First-principles data

amorphous-phase InGaZnO₄, Ga atom (bonded to 4 O; 2.82 Å from the defect) at an O vacancy (charge +2; the missing O was bonded to 1 In and 2 Zn; nearest metals In at 2.2 Å, Zn at 2.4 Å, Zn at 2.5 Å, Ga at 2.7 Å and Ga at 2.8 Å); LAK on r²SCAN geometries (remark: such values missed their lab check; a learned potential made the glass); gallium-71 quadrupolar coupling C_Q 16.9 MHz